| compound | symmetry | theory | result |
|---|---|---|---|
| B2 TiRu | Pm-3m | DFT-r2SCAN | 3d-projected local density of states at the Fermi level per eV per titanium atom 0.24; 4d-projected local density of states at the Fermi level per eV per ruthenium atom 0.11 |
| V₂WO₈ | Cm | DFT-r2SCAN | C46 0.1 GPa |
| YMnAl₂ | Cmcm | DFT-r2SCAN | Y-site Vzz -2.90 ×10²¹ V/m²; EFG asymmetry parameter η at the Y site 0.37; Mn-site Vzz 2.31 ×10²¹ V/m²; EFG asymmetry parameter η at the Mn site 0.90; Mn quadrupolar coupling constant CQ (absolute value) 18.4 MHz; frequency of the uppermost Mn NQR line 4.96 MHz |
| In7Cr9S24 | Cm | DFT-HSE06 | computed direct band gap 1.50 eV |
| Y4Cu7O16 | P-1 | DFT-r2SCAN | slope of Eg versus pressure 2.4 meV/GPa; computed volumetric deformation potential of the energy gap -0.35 eV; bulk modulus of elasticity 147 GPa |
| Sc4MgIn5 | P4/mmm | DFT-r2SCAN | avg. Bader vol. (Sc) 14.0 Å³; avg. Bader vol. (Mg) 7.6 Å³; avg. Bader vol. (In) 32.0 Å³ |
| Y₂ScInC | P4/mmm | DFT-r2SCAN | density of states at the Fermi level 0.096 per eV per atom |
| Li₂EuGeO₂S₂ | C2 | DFT-r2SCAN | electron mass 21° off the [101] direction 0.45 m0; electron effective mass along b 0.83 m0; electron mass 9° off the [101̄] direction 2.5 m0 |
| K₂Hg(BrO₃)₂(NO₃)₂ | Pnnm | r2SCAN shifted to the HSE06 gap | refractive index along the a axis at 589 nm 1.79; refractive index n along [010] at λ = 589 nm 1.66; refractive index along the c axis at 589 nm 1.84 |
| Mg₅Rh₂Ag | Pbam | DFT-r2SCAN | wavelength of the reflectance dip 480 nm; reflectance R(λ_dip) 49 % |
| Cs₄K₃NaF₈ | R3̄m | DFT-r2SCAN | convex hull distance ΔE_hull 57 meV per atom; E_coh 3.68 eV per atom; ρ_calc 3.91 g/cm^3 |
| HfZr₁₂Al₃ | P4/mmm | DFT-r2SCAN | L* value 81; redness (a*) -1; b* value 2; C* value in CIELAB color space 2 |
| CaHfBi₂ | R3̄m | r2SCAN+rVV10 | avg. Bader vol. (Ca) 15.0 Å³; avg. Bader vol. (Hf) 17.2 Å³; avg. Bader vol. (Bi) 42.4 Å³ |
| L21 Ni₂FeGa | - | DFT-r2SCAN | closest Ni–Fe contact distance 2.47 Å; closest Ni–Ga contact distance 2.47 Å |
| Sr5PtAu | P21/m | DFT-r2SCAN | maximum ρλ over the transport axes 50.3 ×10⁻¹⁶ Ω m² |
| PrMgGa | P6̄2m | DFT-r2SCAN | 5d-projected local density of states at the Fermi level per eV per praseodymium atom 0.22; 4s-projected local density of states at the Fermi level per eV per gallium atom 0.002; 4p-projected local density of states at the Fermi level per eV per gallium atom 0.098 |
| CaCO3·H2O | P31 | r2SCAN+rVV10 | bulk/shear modulus ratio 1.76; longitudinal speed of sound 6.37 km s⁻¹; shear wave velocity 3.62 km s⁻¹; mean sound speed 4.03 km s⁻¹; Debye temperature 561 K; minimum lattice thermal conductivity κ_min 1.7 W/m-K |
| BaSrZnN₂ | I4mm | DFT-r2SCAN | bulk/shear modulus ratio 2.21; longitudinal speed of sound 4.49 km s⁻¹; shear wave velocity 2.39 km s⁻¹; mean sound speed 2.67 km s⁻¹; Debye temperature 289 K; minimum lattice thermal conductivity κ_min 0.68 W/m-K |
| CuAg4Ga4 | I4/mmm | DFT-r2SCAN | imaginary dielectric function ε2 (interband only) at 3 eV 11; imaginary dielectric function ε2 (interband only) at 5 eV 3.2 |
| BaCr₂(SeO₃)₄ | P1̄ | r2SCAN+U | largest on-site spin moment (sphere-integrated) 2.43 μB |
| Ce6Am4O19 | Cm | DFT-r2SCAN | magnetisation μ0M 0.63 T; Fermi-level spin polarization 100 % |
| Y₂CuGe | P2₁/m | DFT-r2SCAN | net magnetization 0.21 μB/atom |
| SmCuPCl | R3̄m | r2SCAN+rVV10 | formation enthalpy -1.55 eV per atom |
| ScPt₂Cu | P4/mmm | DFT-r2SCAN | avg. Bader vol. (Sc) 9.2 Å³; avg. Bader vol. (Pt) 19.6 Å³; avg. Bader vol. (Cu) 11.8 Å³ |